Crystal & Symmetry & Case & Theory & Index of refraction of the film at 193 nm & Imaginary refractive index k of the film at 193 nm \\
\hline
CsTi$_2$SbO$_6$ & R3 & gap: G0W0, wavelength: 193, period: 100, width: 30, height: 150 & r2SCAN with the gap of G0W0 from r2SCAN, with independent particles & 2.71 & 0.80 \\
ZnAs$_2$Br$_2$ & R$\bar{3}$m & gap: G0W0, wavelength: 193, period: 100, width: 30, height: 150 & r2SCAN with the gap of G0W0 from r2SCAN, with independent particles & 2.48 & 1.43 \\